Simulation summary

At the r2SCAN+rVV10 level, monoclinic In2O7P2 (P21/c) shows a heat of formation of -2.16 eV atom⁻¹.
At the Boltzmann equation in the hybrid HSE06 level, cubic Mg3NiO4 (Pm-3m) (temperature: 300, grain: 20) shows a HSE06-BTE average phonon linewidth normalized by frequency at 300 K of 0.92 % and a HSE06 BTE fraction of phonon thermal conductivity arising from intermode tunneling at 300 K of 1.66 %.
According to HSE06, cubic Fe3O6Sc (Ia-3) has a theoretical direct band gap of 3.37 eV.
At the r2SCAN level, rhombohedral Ir3SbSr2 (R-3m) shows a mass per unit volume of 11.86 g/cm3, an energy relative to the most stable decomposition products of 189 meV/atom and a DOS at the Fermi level of 0.55 per eV per atom.